Formula & Space group & Method & Result \\
\hline
CrFeRh4Ga2 & P4/mmm & r2SCAN & interband ε2 (3 eV) 20; interband ε2 (5 eV) 7.9 \\
NaWBr6 & C2/c & r2SCAN+U+rVV10 & formation energy -0.79 eV per atom \\
CeNH & F-43m & HSE06 & computed least direct gap 2.70 eV; computed band gap with spin-orbit coupling 2.48 eV; computed least direct gap with spin-orbit coupling 2.60 eV \\
Rb3MoN3 & Cmcm & r2SCAN & mean Bader basin volume (Rb) 26.6 Å³; mean Bader basin volume (Mo) 12.5 Å³; mean Bader basin volume (N) 20.0 Å³ \\